Simulation summary

| Formula | Case | Theory | Remark | (2-/-) double acceptor level below the conduction band [eV] | (2-/0) transition level above the valence band [eV] | (2-/-) double acceptor level above the valence band [eV] |
|---|---|---|---|---|---|---|
| interstitial O in non-crystalline InGaZnO4 | at a site where it rests at charge 0 as a peroxide ion, with O bonded to Ga at 1.88 Å, Zn at 2.07 Å, and O bonded to Zn at 2.00 Å, Zn at 2.22 Å | HSE06 (relaxed in HSE06) | a learned potential made the glass; not checked against measurements, and a related check on crystals missed; one site in one model; includes a lasting rearrangement of the glass | 1.55 | 1.54 | 1.09 |